{"formula": "organosilicate glass (SiCOH) with one methyl group to three Si (modelled as Si30C10O55H30)", "case": "one HCl molecule, at one cell's lowest site, centred 2.44 Å from the nearest atom of the undisturbed glass, closest contact H to O 1.92 Å", "xc": "r2SCAN+rVV10", "remark": "not checked against measurements; the glass is a bond-switching model", "insertion energy (from the gas phase, negative when bound) [eV]": -0.45, "zero-point energy correction to the solution energy [eV]": 0.05}
{"formula": "the gas-phase reaction W(CO)5(thf) → W(CO)5 + THF", "case": "thf: tetrahydrofuran", "xc": "a collision-limit estimate on ωB97M(2)//PBE0-D3(BJ)", "remark": "not checked against measurements", "log10 of the upper-bound first-order rate constant (s⁻¹) in the high-pressure limit at 200 °C": 4.3, "log10 of the upper-bound first-order rate constant (s⁻¹) in the high-pressure limit at 300 °C": 6.8, "log10 of the upper-bound first-order rate constant (s⁻¹) in the high-pressure limit at 400 °C": 8.6}
{"formula": "clean AlN(10-10) surface", "case": "surface Al atom (bonded to 3 N, and to S of the adsorbate; 0.1 Å above the adsorbate-free surface's top heavy atom) beside reacted H2S (split into SH (on Al) and H (on N)), at a coverage of 1.08/nm²", "xc": "r2SCAN ΔSCF on r2SCAN+rVV10 geometries", "remark": "its lab check passed, but had no case like this; its calibration, in a metal, may not carry over; other products may be lower", "Al 2p3/2 XPS peak position on a binding-energy scale zeroed at the adsorbate-free surface's vacuum level and calibrated with one measured line [eV]": 78.06}
{"formula": "a free-standing (112) film of 8 cation layers cut from anatase (I41/amd) TiO2", "case": "bare", "xc": "r2SCAN+rVV10", "remark": "not checked against measurements", "mean cation q_Bader (cation layer 1 from the surface, two-face average) [e]": 2.25, "mean cation q_Bader (cation layer 2 from the surface, two-face average) [e]": 2.36, "mean cation q_Bader (cation layer 3 from the surface, two-face average) [e]": 2.36, "mean cation q_Bader (cation layer 4 from the surface, two-face average) [e]": 2.36}